First-principles data

compound & space group & method & mixing energy relative to TiCu4Al and TiAg4Al in the Cmmm structure [meV/atom] \\
\hline
Ag3AlCuTi & Amm2 & RPA@r2SCAN & 33.29 \\